First-principles data

We ran r²SCAN on a freestanding 1.21 nm thick membrane with (110) surface orientation, made of nickel monoaluminide (No. 221) (6 atomic layers, 300 K, current along [001], by projection on atomic spheres) and found that its relative contribution of atomic layer 1 from the top (aluminum and nickel) to the ballistic conductance is 18.7 %, its relative contribution of atomic layer 2 from the top (aluminum and nickel) to the ballistic conductance is 14.7 % and its relative contribution of atomic layer 3 from the top (aluminum and nickel) to the ballistic conductance is 16.6 %.
When vacancy-assisted diffusion of substitutional zirconium on platinum sites in face-centered cubic platinum (path: the lowest for long-range travel) is calculated with RPBE (remark: a rival form or path lies close; the same calculation in PBEsol missed its lab check), the volume of migration, defined as +∂E_m/∂p is 2.2 Å^3, the dE_m/dε for in-plane biaxial strain, (111) plane (ε > 0 in tension, min. over orientations) is -44 meV/%, the dE_m/dε for in-plane biaxial strain, (111) plane (ε > 0 in tension, max. over orientations) is -3 meV/%, the smallest signed change in migration barrier per unit tensile strain over all orientations, uniaxial stress along [100] is -82 meV/% and the upper limit over orientations of the slope of hopping barrier versus tensile strain, uniaxial loading along [100] is 33 meV/%.
We ran PBEsol on r2SCAN+rVV10 geometries on perovskite BaTiO3:Ca (6 Ca_Ba per 8 f.u.) (one quasi-random cell, stress-free, space group P42mc, pseudocubic axes a ≤ b ≤ c) (remark: not checked against measurements) and found that its average titanium Born charge along a is 6.72 e, its site-averaged b-axis Born effective charge of titanium is 6.72 e, its mean cc component of the Born effective charge tensor of Ti is 5.80 e, its average oxygen Born charge along a is -3.10 e, its site-averaged b-axis Born effective charge of oxygen is -3.10 e and its mean cc component of the Born effective charge tensor of O is -2.81 e.
When the reaction [C2H3O2]* + Ta(NMe2)5 → NMe2* + [C2H3O2]Ta(NMe2)4 (Ta(NMe2)5 = pentakis(dimethylamido)tantalum) at a full inhibitor layer of acetic acid (bound by AcOH + OH* → C2H3O2* + H2O; 3.4 per nm²) on amorphous SiO2 with 4.1 OH/nm² (1.45 nm² cell) is calculated with rev-vdW-DF2//r2SCAN+rVV10 (remark: not checked against measurements; one patch of a glass that a learned potential made; the slab has a lower form), the energy change of reaction from isolated reactants to adsorbed products is -1.45 eV and the E(separated products) − E(separated reactants) is -0.79 eV.
When the gas-phase dissociative ionization e⁻ + B(allyl)Cl2 → B(allyl)Cl⁺ + Cl + 2 e⁻ is calculated with r2SCAN-D4//ωB97X-D3(BJ) (remark: not checked against measurements), the thermochemical reaction threshold ΔE(0 K) is 11.68 eV.
When the gas-phase reaction AsH2(OH) → AsH + H2O is calculated with PBE0-D3(BJ) (remark: not checked against measurements), the heat of reaction at 298 K (ΔH, negative if exothermic) is 118.7 kJ/mol and the ΔS of reaction at T = 298 K and p = 1 bar is 134 J/(mol K).
When Ta(CH3O)2(NH)* dissociation into Ta(CH3O)2* + NH* on the nitrogen-terminated (10-11) surface of ε-TaN is calculated with r2SCAN+rVV10//rev-vdW-DF2 (remark: the same calculation in rev-vdW-DF2 missed its lab check), the forward barrier E_a,fwd, referenced to the adsorbed reactant is 1.08 eV.
When SiClI3 adsorbate on PtSi(011) with Si termination, indexed with axes b < a < c is calculated with detailed balance with unit sticking on r2SCAN+rVV10//rev-vdW-DF2 (remark: the same calculation in rev-vdW-DF2 missed its lab check on binding energies; a pose with a barely broken bond is lower; some starts fell apart, so it may be short-lived), the log10 of the thermal desorption rate constant k_des in s⁻¹ at 200 °C is 9.9, the log10 of the thermal desorption rate constant k_des in s⁻¹ at 300 °C is 11.1 and the log10 of the thermal desorption rate constant k_des in s⁻¹ at 400 °C is 11.9.
When the (3,3) stacking fault on (0001) in carborundum (No. 186) (4H polytype, Zhdanov numbers counted towards the Si face) is calculated with LDA on r2SCAN geometries, the −eΔφ across the fault, going toward the cation face (φ = electrostatic potential) is -0.124 eV.
When the reaction Si-O + H2 → Si-H + H-O of one molecule with one Si-O bond in HfSiO4 in the amorphous state (at one 1.65 Å bond picked as typical, with the attacked Si bonded to 4 O, and the leaving O to 1 Si and 2 Hf at angles of 95° and 127° to the bond) is calculated with r2SCAN+rVV10 (remark: this method missed its lab check on reaction energies; a learned potential made the glass; other bonds change too; the search is unsure in glasses with a metal), the reaction Gibbs energy at 25 °C and 1 bar partial pressure of each gas is 1.99 eV, the reaction Gibbs energy at 400 °C and 1 bar partial pressure of each gas is 2.48 eV and the reaction Gibbs energy at 900 °C and 1 bar partial pressure of each gas is 3.15 eV.
When Si at an Ta site in a-Ta50N32O18 (mean over sites) is calculated with r²SCAN (remark: not checked against measurements; a learned potential made the glass), the E_sub with μ_Si and μ_Ta set to the bulk elements is 1.43 eV.
We ran LAK on r2SCAN geometries on a Ga atom (bonded to 5 O; 3.09 Å from the defect) at an O vacancy holding one H (charge -1; as H on metal; the missing O was bonded to 2 In and 1 Zn; nearest metals In at 1.6 Å, In at 1.8 Å, Zn at 2.2 Å, Zn at 2.6 Å and In at 3.4 Å) in reduced-density amorphous InGaZnO4 (ρ = 5.24 g cm⁻³) (remark: such values missed their lab check; a learned potential made the glass; metals trap two of the electrons, and in HSE06 such forms are almost never as stable as charge +1) and found that its C_Q (e²qQ/h) of ⁷¹Ga is 12.5 MHz.